Simulation summary

Formula; Space group; Case; Method; Remark; Result; experiment
LiBeSiAsSe₂; No. 20; -; r2SCAN; -; formation energy -0.73 eV per atom; -
ZnCoS₂; No. 122; temperature: 300; Boltzmann equation in r2SCAN+rVV10; -; "mean width of the phonons, as a share of their frequency, at 300 K by the Boltzmann equation in r2SCAN 1.24 %; share of the lattice thermal conductivity that is tunnelling between modes at 300 K by the Boltzmann equation in r2SCAN 0.71 %"; -
Ca2Tm3As3TeS; Cm; -; r2SCAN; -; "shear modulus 48 GPa; Young's modulus 117 GPa"; -
Ruddlesden–Popper Sr₃V₂O₇; -; -; r2SCAN+U; the magnetic order is undecided; net magnetic moment 0.00 μB per atom; -
CaSn₂N₂; No. 166; temperature: 600, bands: hse06, carriers: holes, doping: 19; perturbation theory (r2SCAN); -; electronic permittivity, as AMSET was given it 8.1; -
Zr5SnTe2; I4/mcm; (112) surface; r2SCAN+rVV10; -; work function 3.50 eV; -
Lu₂O₃; No. 167; temperature: 300; HSE06; -; "lattice thermal conductivity in its best direction at 300 K by the Boltzmann equation in HSE06 14.90 W/(m K); mean lattice thermal conductivity with one isotope of each element at 300 K by the Boltzmann equation in HSE06 14.75 W/(m K); share of the heat-carrying phonons' scattering that is by four-phonon collisions at 300 K by the Boltzmann equation in HSE06 4.1 %; free path beyond which half of the heat is carried at 300 K by the Boltzmann equation in HSE06 141.7 nm; lattice thermal conductivity along a at 300 K by the Boltzmann equation in HSE06 14.90 W/(m K); lattice thermal conductivity along b at 300 K by the Boltzmann equation in HSE06 14.90 W/(m K)"; Lu2O3 (Ia-3): thermal conductivity 12.6 W/(m K) (single crystal, undoped)
Ca₂Bi₂TeI₂; No. 166; -; HSE06+D3; -; volume 35.1 Å³ per atom; -